Computed values

crystal; space group; case; functional; remark; result
ZnMn2GeO6; R3; -; r2SCAN+U and HSE06; -; highest LO frequency of the IR-active modes 676 cm^-1
Ta3Ni2Si; Fd-3m; -; r²SCAN; -; "ΔSC 0.24 meV; relative spread of the superconducting gap 49 %; superconducting London penetration depth 160 nm; SC coherence length (ξ) 78 nm; Sommerfeld constant γ including the electron-phonon factor (1 + λ) 15 mJ/(K² mol of formula units); total DOS at the Fermi level (both spins) 0.66 per eV per atom"
tetragonal Cu₄SiP₈; I4₁/a; -; r²SCAN; -; volume per atom 16 A^3/atom
skutterudite iridium triphosphide; -; -; HSE06 + SOC; -; "undoped Seebeck coefficient α at 600 K (scattering rate ∝ DOS) 613 μV/K; undoped Seebeck coefficient α at 900 K (scattering rate ∝ DOS) 396 μV/K"
orthorhombic GeAsS; Pnna; at T = 600 K; r2SCAN+rVV10; -; "lattice thermal conductivity 2.5 W m⁻¹ K⁻¹; κL (isotopically pure) 2.5 W m⁻¹ K⁻¹; lattice thermal conductivity including grain-boundary scattering (100 nm grains) 1.7 W m⁻¹ K⁻¹; lattice contribution to the thermal diffusivity 1.5 mm²/s; constant-volume heat capacity 1.67 MJ/(m³ K); anharmonic linewidth/frequency (heat-capacity-weighted, %) 2.2"
orthorhombic barium monosilicide (BaSi); Cmcm; -; r2SCAN + SOC; The undoped crystal's own electrons and holes change the coefficient by 10 μV/K or more up to 10²⁰ per cm³ at 300 K, up to 10²⁰ at 600 K and up to 10²¹ at 900 K, and the second set's often at heavier doping and lower temperature too. Those values, of which some even have their sign reversed, hang on the overlap, and on giving electrons and holes the same relaxation time. r2SCAN can close a real gap. HSE06 gives these bands no gap; "undoped Seebeck coefficient α at 300 K (scattering rate ∝ DOS) 38 μV/K; undoped Seebeck coefficient α at 600 K (scattering rate ∝ DOS) 51 μV/K; undoped Seebeck coefficient α at 900 K (scattering rate ∝ DOS) 48 μV/K"
CuAu-ordered GaAlAs2; P-4m2; -; r²SCAN; -; "stiffness coefficient c11 144 GPa; stiffness coefficient c12 25.8 GPa; stiffness coefficient c13 53.0 GPa; stiffness coefficient c33 117 GPa; stiffness coefficient c44 58.8 GPa; stiffness coefficient c66 32.1 GPa"
orthorhombic Cu₂SiSeS₂; Imm2; -; r²SCAN; -; "ε∞ 8.69; ε_ion 2.06; refr. index 2.95; refractive index anisotropy (Δn) 0.126; reflectivity below the band gap 0.243; αel 19.1 Å³ per formula unit"
hexagonal SnNdLi; P6₃mc; -; r²SCAN; -; "rms atomic displacement of lithium per Cartesian direction at 298 K 0.153 Å; rms atomic displacement of neodymium per Cartesian direction at 298 K 0.094 Å; rms atomic displacement of tin per Cartesian direction at 298 K 0.091 Å"
monoclinic AlYBa₂O₅; P2₁/c; -; r²SCAN; -; "√⟨u_a²⟩ of Al at 298 K 0.067 Å; Al rms displacement from equilibrium along b, ⟨u_b²⟩^(1/2), at 298 K 0.067 Å; root-mean-square displacement of aluminum along the c axis at 298 K 0.069 Å; √⟨u_a²⟩ of O at 298 K 0.099 Å; O rms displacement from equilibrium along b, ⟨u_b²⟩^(1/2), at 298 K 0.107 Å; root-mean-square displacement of oxygen along the c axis at 298 K 0.103 Å"
tetragonal Ta₂La₃N₆; I4/mmm; -; r²SCAN; -; "mean linear expansion coefficient α at 100 K 5.3 ppm/K; mean linear expansion coefficient α at 200 K 7.2 ppm/K; mean linear expansion coefficient α at 300 K 8.1 ppm/K; mean linear expansion coefficient α at 400 K 8.6 ppm/K; mean linear expansion coefficient α at 500 K 8.8 ppm/K; mean linear expansion coefficient α at 700 K 9.1 ppm/K"
monoclinic Au₃P₁₁; Cm; hole transport; HSE06 + SOC; -; "Seebeck coefficient (1e+18 cm⁻³ doping, 300 K) 353 μV/K; Seebeck coefficient (1e+19 cm⁻³ doping, 300 K) 166 μV/K; Seebeck coefficient (1e+20 cm⁻³ doping, 300 K) 51 μV/K"
Li4TlF7; F-43m; -; r²SCAN; -; "rms atomic displacement of lithium per Cartesian direction at 298 K 0.131 Å; rms atomic displacement of thallium per Cartesian direction at 298 K 0.108 Å; rms atomic displacement of fluorine per Cartesian direction at 298 K 0.140 Å"
hexagonal TlPdTb; P-62m; -; r²SCAN; -; ħω_ph at 50% of cumulative ρ(77 K) 8.8 meV
cubic MnCaRb₂F₆; Fm-3m; -; r2SCAN+U; -; "average on-site force constant of Rb 32 N/m; average on-site force constant of Ca 184 N/m; average on-site force constant of Mn 176 N/m; average on-site force constant of F 73 N/m"
Au2TeS; Cm; electrons; HSE06 + SOC; -; "Seebeck coefficient (1e+18 cm⁻³ doping, 600 K) -28 μV/K; Seebeck coefficient (1e+19 cm⁻³ doping, 600 K) -38 μV/K; Seebeck coefficient (1e+20 cm⁻³ doping, 600 K) -94 μV/K; Seebeck coefficient (1e+21 cm⁻³ doping, 600 K) -38 μV/K"
monoclinic SnTiO₃; P2₁/m; -; r2SCAN+rVV10; -; "phonon contribution to the Helmholtz free energy (T = 50 K) 62 meV atom⁻¹; phonon contribution to the Helmholtz free energy (T = 100 K) 60 meV atom⁻¹; phonon contribution to the Helmholtz free energy (T = 200 K) 48 meV atom⁻¹; phonon contribution to the Helmholtz free energy (T = 298 K) 29 meV atom⁻¹; phonon contribution to the Helmholtz free energy (T = 600 K) -67 meV atom⁻¹; phonon contribution to the Helmholtz free energy (T = 1000 K) -249 meV atom⁻¹"
monoclinic RuAsP; P2/m; at T = 300 K; r²SCAN; -; "50% thermal conductivity accumulation frequency 102 cm^-1; 90% thermal conductivity accumulation frequency 230 cm^-1"
β-aluminum hydride; -; at T = 300 K; r²SCAN; -; "50% thermal conductivity accumulation frequency 119 cm^-1; 90% thermal conductivity accumulation frequency 207 cm^-1"
orthorhombic InLa₃O₆; Cmc2₁; at T = 600 K; r²SCAN; -; "median mean free path of heat carriers 19 nm; median velocity of the phonons responsible for heat conduction 2.4 km s⁻¹; median lifetime of heat-carrying phonons 5.9 ps"
PtSnS4; P2/m; at 300 K; r2SCAN+rVV10; -; "grain-interior phonon thermal conductivity parallel to a at 100 nm grain size 16 W m⁻¹ K⁻¹; κL ∥ b (within one 100 nm grain) 20 W m⁻¹ K⁻¹; intragranular κ_lat along the c axis (grain size 100 nm) 0.94 W m⁻¹ K⁻¹"
C16H12N2O2; P-1; -; r2SCAN+rVV10; -; "average on-site force constant of C 800 N/m; average on-site force constant of H 229 N/m; average on-site force constant of O 428 N/m; average on-site force constant of N 711 N/m"
trigonal Mo₂WTe₆; P3m1; hole transport; r2SCAN + SOC; The undoped crystal's own electrons and holes change the coefficient by 10 μV/K or more up to 10¹⁸ per cm³ at 600 K and up to 10¹⁹ at 900 K, and the second set's often at heavier doping and lower temperature too. Those values hang on the gap, and on giving electrons and holes the same relaxation time. r2SCAN usually makes a gap too narrow. HSE06 gives these bands a gap of 0.87 eV; "Seebeck coefficient (1e+18 cm⁻³ doping, 900 K) 70 μV/K; Seebeck coefficient (1e+19 cm⁻³ doping, 900 K) 308 μV/K; Seebeck coefficient (1e+20 cm⁻³ doping, 900 K) 193 μV/K; Seebeck coefficient (1e+21 cm⁻³ doping, 900 K) 129 μV/K"
rhombohedral MnZnF₆; R-3; at T = 600 K; r2SCAN+U; -; "phonon thermal conductivity along the a axis 2.5 W m⁻¹ K⁻¹; lattice thermal conductivity along the b axis 2.5 W m⁻¹ K⁻¹; κL along c 3.3 W m⁻¹ K⁻¹"
orthorhombic HfNd₂S₅; Pnma; at T = 600 K; r²SCAN; -; "median mean free path of heat carriers 18 nm; median velocity of the phonons responsible for heat conduction 2.4 km s⁻¹; median lifetime of heat-carrying phonons 6.8 ps"
tetragonal GaRh₅Mg₂B₂; P4/mbm; 2p core orbital of gallium, reference: gallium, in space group 64; r²SCAN; -; "binding energy relative to the Fermi level 1116.02 eV; XPS chemical shift -0.38 eV; initial-state CLS -0.54 eV; final-state contribution to the CLS 0.17 eV"
Sr2PdTeO6; C2/m; -; r²SCAN; -; "ε∞ 4.50; ε_ion 7.13; refr. index 2.12; refractive index anisotropy (Δn) 0.245; reflectivity below the band gap 0.129; αel 17.8 Å³ per formula unit"
cubic Ag₃Ge₅P₆; I-43m; -; r²SCAN; signs depend on the cell's orientation; piezo constant e14 -0.12 C/m2
trigonal AgAsSeO₆; P312; -; r²SCAN; -; "frequency of the highest phonon mode 751 cm^-1; highest zone-centre LO frequency 747 cm^-1; ⟨ωph⟩ 407 cm^-1; first-moment Debye temperature 781 K; widest gap in the phonon density of states 20 cm^-1; zero-point vibrational energy 75.7 meV atom⁻¹"
MnPSe3; C2/m; at 600 K; r2SCAN+rVV10; -; "50% thermal conductivity accumulation frequency 35 cm^-1; 90% thermal conductivity accumulation frequency 74 cm^-1"
orthorhombic antiperovskite Sr₃SiO; -; 2p core orbital of silicon, reference: silicon, in space group 227; r²SCAN; -; "core-level binding energy referenced to the VBM 97.66 eV; XPS chemical shift -1.13 eV; initial-state CLS -0.87 eV; final-state contribution to the CLS -0.26 eV"
tetragonal AlInCu₂Se₄; I-4; hole transport; HSE06 + SOC; -; peak thermoelectric power factor per relaxation time at 300 K for a thermopower magnitude of 100 μV/K or more 11 ×10¹⁰ W/(m K² s)